Simulation summary

With HSE06, we obtain for the (100) surface of EuPtGe3 (I4mm) (6.7 Å film) a net magnetization of 1.4 μB/atom.
Calculations on CoMnPtV (P-1, #2) with PBEsol+DMFT yield a maximum dynamically screened moment of a d shell in the paramagnetic state of 2.707 μB and an instantaneous d-shell moment (maximum over sites) of 3.149 μB.
Calculations on lead dioxide (PbO2) (Pnma, #62) with PBEsol+D3 yield a density of states within about 0.4 eV of the Fermi energy of 0.562 states/eV per atom.
With r²SCAN+rVV10, we obtain for Al7Co3Ni4 (Pm, #6) a density of states within about 0.4 eV of the Fermi energy of 0.512 states/eV per atom.
With HSE06, we obtain for neutral antisite zirconium on the titanium sublattice (site 1 of 3) in N6NbTi3Zr2 (Pm, #6) (simulation box of 24 atoms) a density of states within about 0.4 eV of the Fermi energy of 0.300 states/eV per atom.
With PBEsol, we obtain for In3Se2 (R-3m, #166) a density of states within about 0.2 eV of the Fermi energy of 0.299 states/eV per atom.
With HSE06, we obtain for the (100) surface plane of LaMgRhSi2 (I-4m2, #119) (6.2 Å thin film) a computed VBM–CBM gap of 0.0 eV.
With r2SCAN, we obtain for the (110) surface plane of RuSc2Zn2 (I4/mmm, #139) (9.1 Å thin film) a specific surface energy of 1.5 J/m^2.
Calculations on the (110) surface plane of MoPtRh (I4mm, #107) (3.9 Å thin film) with r2SCAN yield a specific surface energy of 2.6 J/m^2.
With LDA, we obtain for a (010) film of TaPd6Cu5 (about 12 Å thick ({110} on the underlying tetragonal axes), with Au for the outermost Cu) a workfunction of 5.3 eV.
Calculations on bromine incorporated on the fluorine sublattice in F6LiW (Fm-3m, #225) (1 of 24 replaced) with SOGGA (remark: doubtful: it includes the strain energy of another functional's geometry) yield a substitution energy E_sub of 2.7 eV.
With r²SCAN+rVV10, we obtain for the (11-20) surface plane of Al6CoNi (R3m, #160) (6.9 Å thin film) a density of states within about 0.2 eV of the Fermi energy of 0.504 states/eV per atom, a spin polarization near the Fermi level of -30.92 % and a largest on-site spin moment of 1.938 μB.
With BEEF-vdW, we obtain for Cu7Ni5 (P3m1, #156) (remark: doubtful: it includes the strain energy of another functional's geometry) a formation energy of 0.1 eV atom⁻¹.
Calculations on AuCoNa2O4 (Amm2, #38) with MACE-MPA-0 (machine-learned potential) (remark: not the ground state; without LO-TO splitting) yield a highest-frequency Γ mode without LO–TO splitting of 590 cm⁻¹.
With r2SCAN, we obtain for the (001) surface plane of Ag3InLa3 (P-1, #2) (14.6 Å thin film) an average distance from each atom to its closest neighbor of 2.964 Å, a vertical distance between the film's topmost and bottommost nuclei of 12.43 Å and a shortest interatomic distance of 2.762 Å.
With LDA, we obtain for bismuth incorporated on the magnesium sublattice (site 1 of 3) in wadsleyite (magnesium orthosilicate) (1 of 8 replaced) (remark: doubtful: it includes the strain energy of another functional's geometry) a substitution energy E_sub of 8.3 eV.
With PET-MAD-S 1.6 (machine-learned potential), we obtain for MgSe2Zn (Pmc2_1, #26) a lowest zone-center optical phonon frequency (negative if imaginary) of 52.63 cm⁻¹.
Calculations on the (001) surface of Ti8In (I4/mmm) (3.9 Å film) with r2SCAN yield an average distance from each atom to its closest neighbor of 2.697 Å, a vertical distance between the film's topmost and bottommost nuclei of 2.563 Å and a shortest interatomic distance of 2.634 Å.
Calculations on Cd substituting for Hg (site 5 of 5) in Hg5Zn2Se2Te5 (Cm) (1 in 15) with PBEsol yield a computed HOMO-LUMO energy gap ΔEHL of 0.000 eV.
With SCAN+rVV10, we obtain for Hf substituting for Ta in A15 Ta3Au (Pm-3n) (1 in 24) (remark: doubtful: the average over energy may be far from the value at the Fermi level itself, and can even change the other way) a density of states within about 0.4 eV of the Fermi energy of 1.037 states/eV per atom.
Calculations on neutral antisite scandium on the zinc sublattice (site 3 of 3) in AgSc4Zn5 (P4/mmm, #123) (40-atom supercell, referenced to the pure elements) with r2SCAN yield an energy of formation of 1.9 eV.
Calculations on the (110) surface plane of Nb5Ru (P4/mmm, #123) (4.5 Å thin film) with PET-OMat-S (machine-learned potential) yield a specific surface energy of 2.2 J/m^2.
Calculations on CuO4Zn3 (Pm-3m, #221) with LDA+U (remark: doubtful: it includes the strain energy of another functional's geometry) yield an E_mix (ref. ZnO and CuO, both Fm-3m) of -0.980 meV atom⁻¹.
Calculations on the (100) surface of AlBN2 (P-4m2) (12.6 Å film) with TASK yield an ionization energy of 5.5 eV.